Crystal & Symmetry & Theory & Shear elastic modulus [GPa] & Modulus of elasticity in tension [GPa] & experimental value \\
\hline
monoclinic Ga14RhSiN16 & Cm, #8 & DFT (r2SCAN) & 107 & 272 & - \\
monoclinic Th6N5F & C2/m, #12 & DFT-PBEsol & 83 & 216 & - \\
orthorhombic Gd2Mn2O7 & Ima2, #46 & DFT (r2SCAN) & 92 & 238 & - \\
LuInS2 & R-3m & r²SCAN+rVV10 & 29 & 74 & - \\
θ-tantalum nitride & - & DFT (r2SCAN) & 258 & 625 & TaN (hcp): Young's modulus 575.6 GPa \\
Ba3GaSe5 & P-1 & r²SCAN+rVV10 & 14 & 37 & - \\
triclinic (NH4)3KSn4F12 & P1, #1 & DFT (r2SCAN) & 6 & 14 & - \\
hexagonal molybdenum dinitride (MoN2) & P-6m2, #187 & DFT (r2SCAN) & 218 & 541 & - \\
rhombohedral ScHfCuAl3 & R3m, #160 & DFT (r2SCAN) & 84 & 202 & - \\
BaRu2B2 & I4/mmm & DFT (r2SCAN) & 38 & 100 & - \\
cubic FeNi6Si & Fm-3m, #225 & DFT (r2SCAN) & 106 & 275 & - \\
rhombohedral BaPbTe2 & R-3m, #166 & r²SCAN+rVV10 & 20 & 52 & - \\
tetragonal Ba2SrFe2TiO8 & P4/mmm, #123 & r²SCAN+U & 84 & 211 & - \\
Ho5Si2B8 & P4/mbm & DFT (r2SCAN) & 109 & 258 & - \\
hexagonal LaPt5 & P6/mmm, #191 & DFT (r2SCAN) & 77 & 205 & - \\
trigonal Ge3SbTe5 & P3m1, #156 & r²SCAN+rVV10 & 14 & 36 & - \\